[r2SCAN on HSE06 geometries] wurtzite aluminum nitride [P63mc], ruthenium incorporated on the aluminum sublattice (Ru_Al), charge -1, spin 1, about C3v symmetry, nucleus: Al with 4 N at 1.86 to 1.93 Å, 3.21 Å from the atom with the most spin, mean of 3 alike (remark: the ground state is unsure; the isotropic part lacks core polarization): ²⁷Al Fermi contact coupling A_iso = 5.58 MHz, ²⁷Al dipolar hyperfine coupling b (A∥ = a_iso + 2b) = 0.53 MHz
[r2SCAN + T-matrix] zincblende aluminum phosphide [F-43m], boron incorporated on the aluminum sublattice (B_Al), neutral (remark: not checked against measurements): lowest resonance frequency of phonon scattering from scattering phase shifts, sharp and broad resonances alike = 6.6 THz
[PBE0-D3(BJ)//ωB97X-D3(BJ)] oxygen atom transfer between RuH2(PF3)3 and N2O to give RuH2(O)(PF3)3 and N2 in the gas phase (remark: the same calculation in ωB97M-V missed its lab check on transition metals' reaction enthalpies; a species has a lower, rearranged form; a species is a high-lying triplet, not what would really form): enthalpy change of the reaction at 298 K = -27.1 kJ/mol
[DFT (r2SCAN)] a-Ga-Zn-O (cation ratio Ga:Zn = 1:2), O atom (bonded to 3 Ga and 1 Zn; 2.91 Å from the defect) at an O vacancy (charge +2; the missing O was bonded to 2 Ga and 1 Zn; nearest metals Zn at 2.8 Å, Ga at 2.9 Å, Ga at 3.0 Å, Zn at 3.0 Å and Ga at 3.3 Å) (remark: not checked against measurements; a learned potential made the glass; includes a lasting rearrangement of the glass; without the cell's charged background, about 0.2 eV higher per unit of positive charge; with the core hole its sign may differ): initial-state oxygen 1s core-electron binding energy minus its mean value in the film without defects = 1.07 eV, O 1s binding energy shift in the initial-state approximation, relative to the same atom without the defect = 0.29 eV
[DFT (PBEsol)] niobium cluster (n = 2) on a monolayer WSe2 support, lowest form found, unreacted with the surface (remark: the same calculation in r2SCAN+rVV10 missed its lab check; the intact adatom is only metastable): cluster binding energy per atom vs. separated adatoms on the surface (positive = bound) = 1.33 eV, detachment energy of one atom to an isolated adatom = 2.66 eV
[DD-r2SCAN] hafnium oxide [Pca21], nitrogen incorporated on the oxygen sublattice (N_O), on the O site with 4 Hf neighbours at a mean 2.18 Å, net spin 0 μB at charge +5 and 1 μB at charge +4, in a metastable form at charge +4 (remark: it has rearranged away from the named sites; one charge is never the lowest (negative U); an unsure charge correction; a lower structure may be missing; such values missed their lab check): PL band width W(0 K) for hole capture by the +4 state = 0.48 eV
[DD-r2SCAN] HZO [Pc], hydrogen–fluorine complex (H_i–F_O), on the O site with 1 Hf + 2 Zr neighbours at a mean 2.11 Å, net spin 1 μB at charge +1 and 0 μB at charge 0, in a metastable form at charge 0 (remark: one charge is never the lowest (negative U); the host also self-traps holes; such values missed their lab check): vertical emission energy for radiative hole capture at charge state 0 = 4.26 eV
[ωB97M-V/SMD//B3LYP-D4] aqueous Sn(OH)F2-OSn(OH)3 + H3PO4 reaction (Sn–O cleavage, SnO2 cluster model), 3 further explicit waters, etchant at 1 mol/L, a path on which the metal first binds the new group (remark: this method missed its lab check; the change with temperature is unreliable; rough, as its top isn't a saddle; the metal has fewer neighbors than in many solids, so may react far more easily than its film; the metal may hold too few waters; ωB97M-V's barriers on metals are below measured ones; forms with a further bridge, which can be much lower, were left out): overall free-energy barrier ΔG‡ (80 °C, largest climb from the reactants or any earlier minimum) = 50.4 kJ/mol, log10 of the Eyring rate constant per bond (s⁻¹) at 80 °C and 1 M etchant = 5.4, overall free-energy barrier ΔG‡ (160 °C, largest climb from the reactants or any earlier minimum) = 50.8 kJ/mol, log10 of the Eyring rate constant per bond (s⁻¹) at 160 °C and 1 M etchant = 6.8
[r2SCAN+rVV10 with HSE06 band edges] rock-salt PbSe [Fm-3m], interstitial Pd, in the growth that favours it most, with chemical potentials relative to the elements of -0.19 eV for Pd (remark: a lower state may be missing; the defect may not keep this charge in a larger cell; not checked against measurements): defect formation energy ΔHD,q (q = +1, EF = EV) = 1.29 eV
[RPBE ΔSCF on r2SCAN+rVV10 geometries] O-covered Mo(110) (0.50 ML, threefold sites, 2×1), surface O atom (bonded to 3 Mo, and to Hf of the adsorbate; 0.3 Å above the adsorbate-free surface's top heavy atom) beside reacted Hf(MeCp)2Me(OMe) (split into C13H17HfO (on Mo and O) and CH3 (on Mo)), coverage 0.55 per nm² (remark: its lab check passed, but had no case like this; other products may be lower): O 1s core-level binding energy relative to EF (calibrated against one experimental peak) = 530.80 eV
[LAK on r2SCAN geometries] a-Ga-Zn-O (cation ratio Ga:Zn = 5:1), O atom (bonded to 2 Ga and 1 Zn; 3.61 Å from the defect) at an O vacancy (charge 0; the missing O was bonded to 3 Ga; nearest metals Ga at 1.5 Å, Ga at 1.7 Å, Ga at 2.4 Å, Ga at 3.1 Å and Ga at 3.4 Å) (remark: such values missed their lab check; a learned potential made the glass): ¹⁷O quadrupole coupling C_Q (eQV_zz/h) = 5.06 MHz
[r2SCAN+rVV10] polar Pca2_1 Hf0.5Zr0.5O2(001) slab between the (110) faces of two molybdenum electrodes shorted together, 8 cation planes thick, ordered alloy, bcc Mo strained to fit the film, abrupt single-domain model, polarization counted from cubic fluorite, with Ti in place of the metal of the electrode's first plane at its top interface, polarized toward the top interface, at the interface that the polarization points toward (remark: not checked against measurements; the film reconstructed here): film–electrode spacing, measured from the outermost cations to the first electrode plane = 2.58 Å, buckling of the first electrode layer = 0.49 Å, areal Bader charge density of the nearer half of the electrode = 5.69 e/nm², average Bader charge of the film's outermost O atoms = -1.40 e, greatest out-of-plane protrusion of the film's O atoms past its interfacial cation layer = 1.47 Å
[rev-vdW-DF2] fragmentation of adsorbed CH3CCH2N(CH3)CH3 into N(CH3)2 and CH3CCH2 adspecies on Al-terminated Ni2Al3(10-11): transition-state C–N bond length for the bond being broken = 2.43 Å, magnitude of the imaginary frequency at the transition state in the rigid-slab approximation = 101 cm⁻¹, net adsorbate charge at the transition state from Bader analysis = -1.66 e, ZPE(TS) − ZPE(reactant state) = -0.15 eV
[DD-RSH-CAM] GaAlSb2 [P-4m2], ruthenium incorporated on the aluminum sublattice (Ru_Al), an ordered alloy (remark: spin-orbit coupling matters here, and is left out; less sure for a partly filled d or f shell): (+1/0) donor level above the valence band = 0.38 eV, (+1/0) donor level below the conduction band = 0.78 eV, (0/-1) acceptor level above the valence band = 0.68 eV, (0/-1) acceptor level below the conduction band = 0.48 eV
[PBE0-D3(BJ)/SMD//B3LYP-D4] cleavage of the Si–N bond of the silicon nitride cluster model Si(NH2)2(OH)-NHSiH3 by H3PO4 in aqueous solution, 1 further explicit water, etchant at 1 mol/L, associative path (remark: this method missed its lab check; probably overstates the barrier, as another protonated group would leave first; ωB97M-V's Si-N barriers are far below those from measured etch rates): overall free-energy barrier ΔG‡ (25 °C, largest climb from the reactants or any earlier minimum) = 33.1 kJ/mol, log10 of the Eyring rate constant per bond (s⁻¹) at 25 °C and 1 M etchant = 7.0
[ωB97M-V/SMD//B3LYP-D4] sixth intermediate in the aqueous cleavage of the Si-N bond of Si(NHSiH3)(NH2)2-NH2 (a cluster model of silicon nitride) by HF with HCl, 3 further explicit waters, etchant at 1 mol/L, its parts already together, associative path; at this point: adduct: bond order (Wiberg) of the Si–N linkage to the departing fragment = 0.44, intrinsic atomic orbital (IAO) charge on the Si center = 1.78 e, q_IAO(leaving N) = -0.76 e
[r2SCAN + transition-state theory] an interstitial O2 molecule in amorphous Ga-Zn oxide (Ga:Zn = 2:1), mean over sites beside voids (remark: a learned potential made the glass; not checked against measurements; it may sooner change its charge at most sites; a lower hop is often missed; one hop doesn't show how mobile it is): log10 rate of the lowest-barrier O2 diffusion hop, in s⁻¹, charge state 0, T = 100 °C = -7.7, log10 rate of the lowest-barrier O2 diffusion hop, in s⁻¹, charge state 0, T = 250 °C = -2.2, log10 rate of the lowest-barrier O2 diffusion hop, in s⁻¹, charge state 0, T = 400 °C = 0.9
[r2SCAN + harmonic transition-state theory] niobium trialuminide [I4/mmm], N_i migration, in the fastest direction, within the (001) plane, under 1 bar each of NH3 and H2, as if the solution stayed dilute and no compound formed (remark: not checked against measurements): log10 permeability in atoms/(m·s) at 100 °C = -11.2, log10 permeability in atoms/(m·s) at 400 °C = 4.4, log10 permeability in atoms/(m·s) at 800 °C = 11.9
[r2SCAN ΔSCF on r2SCAN+rVV10 geometries] bare Ir(111) slab, surface Ir atom (bonded to 9 Ir, and to C of the adsorbate; level with the adsorbate-free surface's top heavy atom) beside intact adsorbed (1,3-cyclohexadiene)(methylcyclopentadienyl)iridium, coverage 0.98 per nm² (remark: its lab check passed, but had no case like this; partly dissociated, with a bond stretched by over 18%): Ir 4f7/2 core-level binding energy relative to EF (calibrated against one experimental peak) = 60.51 eV, Ir 4f7/2 core-level shift with respect to the substrate line = -0.30 eV, initial-state part of BE(Ir 4f7/2) − BE(substrate Ir 4f7/2) = -0.42 eV, relaxation contribution to the Ir 4f7/2 chemical shift with respect to the substrate peak = 0.12 eV
[DFT (r2SCAN)] CdSe:Al (wurtzite, P6₃mc) with Al replacing 2.78% of the Cd atoms (4.9×10²⁰ cm⁻³), periodic array of neutral dopants, at the undoped r2SCAN+rVV10 lattice (remark: not checked against measurements): change in the Fermi level's height above the CBM on including SOC (rigid bands of the undoped host filled with as many electrons) = 0.002 eV
[HSE06 on r2SCAN geometries (VASP)] gallium phosphide [F-43m], Cu_i at a (110) anti-phase boundary (APB), after sliding sideways from the ideal structure, charge +1, relative to its lowest site in the bulk (remark: not checked against measurements): E_seg (1.6 Å from the fault midplane, coordinated by 3 P + 3 Ga) = 0.037 eV
[RPBE//r2SCAN+rVV10] H-terminated 3C-SiC(001)-(2×1), reaction NH2(g) + H* → NH3(g) (abstraction by a radical) at a surface Si atom, 1.52 nm² cell (remark: r2SCAN+rVV10 missed its lab check on barriers; a higher saddle may lie on the way; an electron probably moves on adsorption; other bonds change too; the surface has already gained unpaired spins): activation energy with respect to the adsorbed reactant = 1.28 eV
[LAK on r2SCAN geometries] GaN (P63mc) with Sn on 6.25% of the N sites (2.7×10²¹ cm⁻³), periodic array of neutral dopants, at the undoped r2SCAN lattice, no spin-orbit coupling (remark: not checked against measurements): theoretical second-lowest minority-spin in-gap impurity band, mean energy above the VBM = 1.89 eV, theoretical bottom of the second-lowest minority-spin impurity band in the gap above the valence band edge = 1.53 eV, theoretical upper edge of the second-lowest minority-spin in-gap impurity band relative to the VBM = 3.36 eV, filling of the second-lowest minority-spin impurity band in the gap = 82 %, Sn share of the second-lowest minority-spin impurity band in the gap = 35 %, projected weight on the tin dopant's neighbours of the second-lowest minority-spin impurity band in the band gap = 25 %
[r2SCAN molecular dynamics] rearranged form of amorphous SiO2 with F, one impact of a neutral 35 eV Ar atom, incident along the normal, aimed at a point 0.1 Å from the highest atom, which is F, on a line that passes 0.10 Å from F 0.8 Å above the top and 1.02 Å from Si 0.4 Å below the top, slab at 0 K (remark: not checked against measurements; the total energy wasn't well conserved; the slab is thin for this impact; one trajectory, not a mean; a learned potential made the glass): KE of reflected Ar = 0.35 eV, retained energy fraction of reflected Ar = 1.0 %